crystal, space group, system, method, remark, result
Dy5SiS5, Cm, (10-1) surface, r2SCAN, "on the second side of (10−1), with the saddle 0.13 eV below the gas", r2SCAN E_act for surface dissociation of NH3 (gas-phase initial state) 0.00 eV
Ti3SnO, #63, (130) surface plane, r2SCAN, "on (130), with the saddle 0.41 eV below the gas", r2SCAN E_act for surface dissociation of NH3 (gas-phase initial state) 0.00 eV
TiNbRe2, #225, (110) surface plane, r2SCAN, "on (110), with the saddle 0.56 eV below the gas", r2SCAN E_act for surface dissociation of NH3 (gas-phase initial state) 0.00 eV
Y2Zn7Al, #99, (112) surface plane, r2SCAN, "on the ZnAl side of (112), N next to Y, H to Y and Zn", r2SCAN E_act for surface dissociation of NH3 (gas-phase initial state) 0.04 eV; r2SCAN activation energy for dissociation of adsorbed NH3 1.21 eV; transition-state (TS) energy for NH3 splitting at the r2SCAN level 0.036 eV
Sr2Ag2Al, #43, (111) surface plane, r2SCAN, "on the SrAg side of (111), with the saddle 0.04 eV below the gas", r2SCAN E_act for surface dissociation of NH3 (gas-phase initial state) 0.00 eV
alpha-GdC2, -, (001) surface plane, r2SCAN, "on (001), N next to Gd, H to C", r2SCAN E_act for surface dissociation of NH3 (gas-phase initial state) 0.45 eV; r2SCAN activation energy for dissociation of adsorbed NH3 1.20 eV; transition-state (TS) energy for NH3 splitting at the r2SCAN level 0.45 eV; r2SCAN final-state (FS) energy of NH3 split into neighbouring adsorbates 0.38 eV
ZrV2N, P4/nmm, (001) surface, r2SCAN, "on (001), N next to Zr, H to N and Zr", r2SCAN E_act for surface dissociation of NH3 (gas-phase initial state) 0.20 eV; r2SCAN activation energy for dissociation of adsorbed NH3 0.89 eV; transition-state (TS) energy for NH3 splitting at the r2SCAN level 0.205 eV
Th2Hg, I4/mcm, (211) surface, r2SCAN, "on (211), with the saddle 0.25 eV below the gas", r2SCAN E_act for surface dissociation of NH3 (gas-phase initial state) 0.00 eV